Compound; Case; Method; Remark; Result
gaseous MnCp(CO)(CNMe)⁺; sextet, cation of: carbonyl(cyclopentadienyl)(methyl isocyanide)manganese; ωB97X-D3(BJ); a ground state's spin is unsure; "Hirshfeld spin density on the CO ligand 0.07; Hirshfeld spin population on the methyl isocyanide ligand 0.10"
gaseous CoCp(CO)(NCMe)⁺; doublet, cation of: (acetonitrile)(carbonyl)(cyclopentadienyl)cobalt; ωB97X-D3(BJ); -; "Hirshfeld spin density on the CO ligand 0.00; acetonitrile ligand Hirshfeld spin population 0.02"